Computed values

According to LDA, InCoS2 (P63/mmc) has a V/N of 17.9 Å^3/atom.